Compound & Space group & Functional & Result \\
\hline
NiPtRuV & Pmmm & DFT (r2SCAN) & resistivity times mean free path along worst axis 11.1 ×10⁻¹⁶ Ω m²; spin polarisation of current -51 % \\
CuNb6Ru5 & Immm & DFT (r2SCAN) & resistivity times mean free path along worst axis 12.8 ×10⁻¹⁶ Ω m² \\
Dy3Ga9Pt2 & Immm & DFT (r2SCAN) & resistivity times mean free path along worst axis 36.5 ×10⁻¹⁶ Ω m² \\
Mn8Co & I4/mmm & DFT (r2SCAN) & resistivity times mean free path along worst axis 13.9 ×10⁻¹⁶ Ω m² \\
Nb2Ta2Ti3 & C2/m & DFT (r2SCAN) & resistivity times mean free path along worst axis 16.6 ×10⁻¹⁶ Ω m² \\
Ni5SbZn2 & I4/mmm & DFT (r2SCAN) & resistivity times mean free path along worst axis 11.8 ×10⁻¹⁶ Ω m² \\
Ca2PdAl7 & P-4m2 & DFT (r2SCAN) & resistivity times mean free path along worst axis 59.0 ×10⁻¹⁶ Ω m² \\
Al7GaLa2 & P4mm & DFT (r2SCAN) & resistivity times mean free path along worst axis 16.4 ×10⁻¹⁶ Ω m² \\